First-principles data

Compound  Symmetry  Theory  Result
RbKCdSiS4  I-4  DFT-r2SCAN  ΔE vs. competing phases 28 meV/atom
RbTe4  P2_1/c  DFT-HSE06  computed Eg^dir 0.52 eV; computed band-gap energy (incl. SOC) 0.42 eV
LaBi3O4S2  Pm  DFT-r2SCAN  E_form -1.64 eV per atom
CsCrI3  C2/c  r2SCAN+rVV10  electron DOS mass 6.68 mₑ; minimum directional electron effective mass 1.48 mₑ; energy of the next band above the CBM at the same k-point, relative to the CBM 2.10 eV; valence-band DOS effective mass 4.23 mₑ; lowest hole effective mass in any crystal direction 2.39 mₑ; mh* along the heaviest direction 10.76 mₑ